First-principles data

r2SCAN run on MgHfAl in #143 finished: E_form = -0.3 eV atom⁻¹
r2SCAN run on Li₂MgCdHfO₅ in #8 finished: E_form = -2.6 eV atom⁻¹
r²SCAN+rVV10 run on CuHfTaTe₅ in #11 finished: E_form = -0.6 eV atom⁻¹
r2SCAN run on Al₂Hf₃N₅ in #194 finished: E_form = -1.4 eV atom⁻¹